HSE06 run on Cs1 Lu1 Te2 (space group R-3m) finished: a-axis lattice constant = 4.478 Å, lattice parameter c = 26.61 Å, density ρ = 6.072 g/cm^3, nearest-neighbor distance averaged over all atoms = 3.252 Å, minimum interatomic distance = 3.071 Å
PBEsol run on In2 Ir1 (space group I4/mcm) finished: a-axis lattice constant = 6.421 Å, lattice parameter c = 5.724 Å, density ρ = 11.87 g/cm^3, nearest-neighbor distance averaged over all atoms = 2.774 Å, mean Ir–neighbor distance (10 nearest neighbors) = 2.792 Å
r²SCAN+SOC run on Cl5 Co1 La4 (space group C2/m), neutral Cl vacancy (site 1 of 3), 30-atom supercell, elemental reference states (remark: doubtful: it includes the strain energy of another functional's geometry) finished: formation enthalpy = 4.6 eV
r2SCAN run on Cd3 Hg1 S6 Zn2 (space group P3m1), In-for-Cd substitution (site 1 of 3), site fraction 1/12 finished: substitution energy E_sub = 1.0 eV
GAM run on Ga1 Mg1 Pd1 (space group Pnma), (0 1 0) slab, slab thickness = 8.3 Å finished: E_vac − EF = 4.0 eV
optPBE-vdW run on Ga2 Sr1 Zn3 (space group P6/mmm), neutral O in an interstitial position, 36-atom supercell, elemental reference states (remark: doubtful: it includes the strain energy of another functional's geometry) finished: formation enthalpy = -3.0 eV
PBEsol run on Bi3 Sr2 (space group Immm) finished: Debye temperature from elastic constants = 155.6 K
WC run on Al2 Ti1 V1 (space group P4/mmm) finished: density of states within about 0.2 eV of the Fermi energy = 0.740 states/eV per atom, Fermi-surface average of vF = 3.171 10⁵ m/s
PBEsol run on Ca2 O3 S1 Zn2 (space group Pmm2) finished: direction-averaged hole mass mh (harmonic mean) = 0.476 m0
HSE06 run on Ga1 In5 Mg4 (space group P-1) (remark: doubtful: it includes the strain energy of another functional's geometry) finished: formation energy = -0.1 eV/atom
PBEsol run on americium antimonide (space group R-3m), Zr-for-Am substitution, site fraction 1/14 (remark: doubtful) finished: density of states within about 0.4 eV of the Fermi energy = 2.134 states/eV per atom
HISS run on N6 Nb3 Ti1 Zr2 (space group P3m1), neutral N vacancy (site 1 of 6), 48-atom simulation cell finished: density of states within about 0.4 eV of the Fermi energy = 0.285 states/eV per atom
r²SCAN+rVV10 run on Cr1 N5 Nb4 (space group I4/m), (0 0 1) slab, slab thickness = 8.6 Å finished: E_surf = 1.7 J/m2
HSE06 run on Ca1 Mn1 Sb2 (space group P4/nmm) (remark: not the ground state; doubtful: it includes the strain energy of another functional's geometry) finished: formation energy = -0.5 eV/atom
HSE06 run on Fe3 Ga2 (space group R-3m) finished: magnetization M = 1.6 μB/atom
PBEsol run on Al5 P1 Sb4 (space group Imm2) finished: electron effective mass = 0.40 m0